Computed values

famatinite (Cu3SbS4), Na-for-Cu substitution (site 1 of 2), 1 of 12 replaced by DFT-LDA (remark: doubtful: it includes the strain energy of another functional's geometry) => substitution energy -0.90 eV